{"compound": "amorphous HfO2 initially with 6.7 OH per nm², after 5.0 per nm² of the OH were replaced with F", "system": "recoil ejection of HfF from the surface, E_recoil = 17.33 eV applied to HfF as a whole along the outward surface normal, 3 Hf-O and 2 Hf-F surface bonds, Hf 1.91 Å below the topmost atom, 1.19 nm² cell, 0 K, single trajectory, desorbing fragment = kicked atoms and any ligands dragged along, minus those lost", "method": "r²SCAN molecular dynamics", "remark": "a learned potential made the glass", "rise of the departing fragment (at 13.3 fs) [Å]": 0.54, "rise of the departing fragment (at 26.8 fs) [Å]": 1.03, "rise of the departing fragment (at 41.8 fs) [Å]": 1.50, "rise of the departing fragment (at 64.3 fs) [Å]": 2.02, "rise of the departing fragment (at 94.3 fs) [Å]": 2.51, "rise of the departing fragment (at 130.3 fs) [Å]": 3.00}